Computed values

When La$_3$Ge$_2$IBr$_2$ (space group C2/m, #12) is calculated with r2SCAN+rVV10, from the Fermi surface, the average unscreened plasma frequency is 1.76 eV.

When K$_3$Pd$_2$AuH$_7$ (space group P4/mmm, #123) is calculated with r2SCAN+rVV10, from the Fermi surface, the average unscreened plasma frequency is 4.80 eV.

We ran r2SCAN+rVV10, from the Fermi surface on IrY2I2 (space group P6_3/mmc) and found that its average unscreened plasma frequency is 2.37 eV.

When Ca2Pd2Si (space group Fdd2) is calculated with r2SCAN, from the Fermi surface, the average unscreened plasma frequency is 1.99 eV.

When BaPaP$_2$ (space group R$\bar{3}$m, #166) is calculated with r2SCAN, from the Fermi surface, the average unscreened plasma frequency is 1.69 eV.

When Na$_2$SrPdBi$_4$ (space group P4/nmm, #129) is calculated with r2SCAN+rVV10, from the Fermi surface, the average unscreened plasma frequency is 6.04 eV.

We ran r2SCAN, from the Fermi surface on Heusler Cu$_2$TiAl and found that its average unscreened plasma frequency is 4.88 eV.

We ran r2SCAN, from the Fermi surface on CuZr2Te4 (space group Fd-3m) and found that its average unscreened plasma frequency is 2.70 eV.

We ran r2SCAN, from the Fermi surface on Hf$_2$PI$_2$ (space group R$\bar{3}$m, #166) and found that its average unscreened plasma frequency is 3.66 eV.

When Sr$_2$Pt$_{10}$H (space group Cmmm, #65) is calculated with r2SCAN+rVV10, from the Fermi surface, the average unscreened plasma frequency is 4.58 eV.

When K$_3$Pt$_2$H$_8$ (space group P4/mmm, #123) is calculated with r2SCAN+rVV10, from the Fermi surface, the average unscreened plasma frequency is 3.02 eV.

When Li$_2$Sr$_3$Ge$_3$ (space group Cmcm, #63) is calculated with r2SCAN+rVV10, from the Fermi surface, the average unscreened plasma frequency is 2.27 eV.

When Zr$_2$CBr$_2$ MXene is calculated with r2SCAN+rVV10, from the Fermi surface, the average unscreened plasma frequency is 2.19 eV.

When LuNiGe2Si (space group Cmmm) is calculated with r2SCAN, from the Fermi surface, the average unscreened plasma frequency is 4.35 eV.

We ran r2SCAN, from the Fermi surface on Li$_4$Mg$_2$AlSi (space group P$\bar{4}$m2, #115) and found that its average unscreened plasma frequency is 4.28 eV.

When Mo$_2$CoB$_4$ (space group Immm, #71) is calculated with r2SCAN, from the Fermi surface, the average unscreened plasma frequency is 3.00 eV.